At the CHGNet 0.3.0+D3(BJ) (machine-learned potential) level, GaAlN2 (I-42d) (+2.4% biaxial strain in the (100) plane) shows a strain energy of 5.667 meV atom⁻¹ and an avg. in-plane stress (+ = tension) of 3.365 GPa.

According to DFT-LDA, CaMg2Sb2 (P-3m1) (+2% biaxial strain in the (0001) plane) has a strain energy of 6.045 meV atom⁻¹ and an avg. in-plane stress (+ = tension) of 1.948 GPa.

At the DFT-LDA level, α-InCuSe2 (+2.4% biaxial strain in the (110) plane) shows a strain energy of 9.267 meV atom⁻¹ and an avg. in-plane stress (+ = tension) of 2.607 GPa.

According to OFR2, tetragonal CdAg2I4 (#121) (-1.2% biaxial strain in the (100) plane) has a strain energy of 0.698 meV atom⁻¹ and an avg. in-plane stress (+ = tension) of -0.203 GPa.

According to revTPSS, ordered Mg0.5Cd0.5S (#160) (+1% uniaxial strain along [0001], other dimensions held) has a strain energy of 0.587 meV atom⁻¹ and an applied uniaxial stress (σ > 0 for tension) of 0.899 GPa.

According to r²SCAN, SrMg2Bi2 (I4/mmm) (-2% biaxial strain in the (001) plane) has a strain energy of 6.665 meV atom⁻¹ and an avg. in-plane stress (+ = tension) of -1.782 GPa.

According to PBEsol+D3(BJ), wurtzite MgSe (#186) (+2% biaxial strain in the (0001) plane, other dimensions held) has a strain energy of 7.005 meV atom⁻¹ and an avg. in-plane stress (+ = tension) of 2.178 GPa.

According to PET-OMat-S (machine-learned potential), L12 Pt3In (Pm-3m) (+3.6% uniaxial strain along [001]) has a strain energy of 7.184 meV atom⁻¹ and an applied uniaxial stress (σ > 0 for tension) of 4.150 GPa.

According to GGA-PBEsol, Al2InP3 (#44) (+1.2% biaxial strain in the (001) plane) has a strain energy of 2.125 meV atom⁻¹ and an avg. in-plane stress (+ = tension) of 1.312 GPa.

According to r²SCAN, Zn3S2Se (#160) (+4.5% biaxial strain in the (0001) plane) has a strain energy of 35.42 meV atom⁻¹ and an avg. in-plane stress (+ = tension) of 5.791 GPa.

At the PET-OMat-S+D3(BJ) (machine-learned potential) level, Cd2MgSeSTe (#8) (+3% biaxial strain in the (001) plane) shows a strain energy of 8.036 meV atom⁻¹ and an avg. in-plane stress (+ = tension) of 1.517 GPa.

At the PET-OMAD-S (machine-learned potential) level, fcc Pt (-0.5% biaxial strain in the (110) plane) shows a strain energy of 0.450 meV atom⁻¹ and an avg. in-plane stress (+ = tension) of -0.944 GPa.

At the rVV10 level, ordered In0.75Ga0.25Se (#160) (-0.8% uniaxial strain along [11-20]) shows a strain energy of 0.319 meV atom⁻¹ and an applied uniaxial stress (σ > 0 for tension) of -0.435 GPa.

At the TPSS level, Mn2CaP2 (#164) (-1.5% uniaxial strain along [0001]) (remark: doubtful) shows a strain energy of 1.874 meV atom⁻¹ and an applied uniaxial stress (σ > 0 for tension) of -2.260 GPa.

According to WC, alpha-Li2O (+1% uniaxial strain along [001]) has a strain energy of 0.458 meV atom⁻¹ and an applied uniaxial stress (σ > 0 for tension) of 1.948 GPa.

At the r²SCAN level, AgBC4N4 (#215) (+2.25% uniaxial strain along [111], other dimensions held) shows a strain energy of 1.281 meV atom⁻¹ and an applied uniaxial stress (σ > 0 for tension) of 0.962 GPa.

According to DFT-LDA, SnHgAg2S2Se2 (#42) (+1.2% biaxial strain in the (001) plane) has a strain energy of 1.021 meV atom⁻¹ and an avg. in-plane stress (+ = tension) of 0.547 GPa.

According to GGA-PBEsol, Ga9NAs8 (P31m) (+0.8% biaxial strain in the (10-10) plane) has a strain energy of 1.247 meV atom⁻¹ and an avg. in-plane stress (+ = tension) of 1.216 GPa.

At the r²SCAN level, hcp Al (-1.6% uniaxial strain along [0001]) (remark: doubtful) shows a strain energy of 2.480 meV atom⁻¹.

According to r²SCAN, CdMgRb2F6 (#225) (+1.5% biaxial strain in the (001) plane) has a strain energy of 2.923 meV atom⁻¹ and an avg. in-plane stress (+ = tension) of 2.006 GPa.

At the GGA-PBEsol level, Li2AgPS4 (#121) (+6.75% shear strain between [100] and [001]) shows a strain energy of 4.139 meV atom⁻¹ and a shear stress σs of 1.031 GPa.

At the PET-MAD-S 1.6 (machine-learned potential) level, AlCaF6 (#225) (+0.75% uniaxial strain along [111]) shows a strain energy of 0.072 meV atom⁻¹ and an applied uniaxial stress (σ > 0 for tension) of 0.182 GPa.

According to rigid-ion Morse (force field), cubic ZrBaO3 (+1% uniaxial strain along [001]) has a strain energy of 1.527 meV atom⁻¹ and an applied uniaxial stress (σ > 0 for tension) of 3.250 GPa.

According to DFT-LDA, rhombohedral Sb2Te3 (#166) (+0.8% uniaxial strain along [1-100]) has a strain energy of 0.336 meV atom⁻¹ and an applied uniaxial stress (σ > 0 for tension) of 0.435 GPa.

According to r2SCAN+D3(BJ), InGeS3 (C2/m) (-3% biaxial strain in the (001) plane, other dimensions held) has a strain energy of 16.03 meV atom⁻¹ and an avg. in-plane stress (+ = tension) of -4.091 GPa.

According to PET-OMat-S (machine-learned potential), InScSe2 (#194) (+2% biaxial strain in the (0001) plane, other dimensions held) has a strain energy of 5.894 meV atom⁻¹ and an avg. in-plane stress (+ = tension) of 1.748 GPa.

At the PET-MAD-S 1.6 (machine-learned potential) level, Al2InPAs2 (#119) (-1% uniaxial strain along [110]) shows a strain energy of 0.509 meV atom⁻¹ and an applied uniaxial stress (σ > 0 for tension) of -0.669 GPa.

According to MS1, Co2SbAsS2 (P21) (+1% uniaxial strain along [001]) has a strain energy of 1.279 meV atom⁻¹ and an applied uniaxial stress (σ > 0 for tension) of 2.762 GPa.

According to PET-OMat-S (machine-learned potential), rhombohedral LaGaO3 (R-3c) (+2.4% biaxial strain in the (0001) plane) has a strain energy of 14.27 meV atom⁻¹ and an avg. in-plane stress (+ = tension) of 7.622 GPa.

At the GGA-PBEsol level, Be3N2 (#194) (+2.4% biaxial strain in the (0001) plane, other dimensions held) shows a strain energy of 13.92 meV atom⁻¹ and an avg. in-plane stress (+ = tension) of 12.98 GPa.

According to SevenNet-l3i5 (machine-learned potential), monoclinic H2CdO2 (+2% biaxial strain in the (001) plane) has a strain energy of 1.644 meV atom⁻¹ and an avg. in-plane stress (+ = tension) of 1.217 GPa.

According to DFT-LDA, IrAsTe (#31) (-1% biaxial strain in the (100) plane) has a strain energy of 3.518 meV atom⁻¹ and an avg. in-plane stress (+ = tension) of -2.881 GPa.